First-principles data

* cubic LaB6(111)/rhombohedral Ba3As2O8(0001) stack: r2SCAN+rVV10 with HSE06 band edges (remark: this method failed a lab check: a barrier's change between two metals on one substrate) ΦBn 2.46 eV, ΦBp 3.81 eV
* hexagonal LiPd(10-10)/orthorhombic In4Te3(010) stack: r2SCAN+rVV10 with HSE06 band edges (remark: this method failed a lab check: a barrier's change between two metals on one substrate) ΦBn 0.205 eV, ΦBp 0.261 eV
* face-centered cubic Rh(100)/orthorhombic Ba2PdF6(100) stack: r2SCAN+rVV10 with HSE06 band edges (remark: this method failed a lab check: a barrier's change between two metals on one substrate) ΦBn 0.970 eV, ΦBp 3.05 eV
* monoclinic ZrTe3(001)/cubic TiPtGe(100) stack: r2SCAN+rVV10 with HSE06 band edges (remark: this method failed a lab check: a barrier's change between two metals on one substrate) ΦBn 1.00 eV, ΦBp 0.504 eV
* Cu(001) coating on Sr-terminated SrHfO3(010): r2SCAN+rVV10 with HSE06 band edges ΦBn 2.45 eV
* TaN(10-11) (P-6m2)/tetragonal BaSe3(100) stack, fit 3: r2SCAN+rVV10 with HSE06 band edges (remark: this method failed a lab check: a barrier's change between two metals on one substrate) ΦBn 1.54 eV, ΦBp 0.317 eV
* Co2Si on Si(001): r2SCAN with HSE06 band edges ΦBn 0.535 eV, ΦBp 0.584 eV
* R-3m Bi(0001) on Fm-3m CaF2(111): r2SCAN+rVV10 with HSE06 band edges (remark: this method failed a lab check: a barrier's change between two metals on one substrate) ΦBn 3.63 eV, ΦBp 5.86 eV
* Rh(111) coating on CaF2(111): r2SCAN+rVV10 with HSE06 band edges ΦBn 4.12 eV
* cubic CoSi2(110)/polar orthorhombic ZrO2(110) stack: r2SCAN+rVV10 with HSE06 band edges (remark: this method failed a lab check: a barrier's change between two metals on one substrate) ΦBn 1.63 eV, ΦBp 3.88 eV
* Ag(100)/single-layer WSSe (Se side down) junction: r2SCAN+rVV10 with HSE06 band edges (remark: this method failed a lab check: a barrier's change between two contacts, against spectra) ΦBn 0.757 eV, ΦBp 1.17 eV
* Mo(110)/single-layer PtS2 junction: r2SCAN+rVV10 with HSE06 band edges (remark: the sheet didn't stay whole; this method failed a lab check: a barrier's change between two contacts, against spectra) ΦBn 1.25 eV, ΦBp 1.40 eV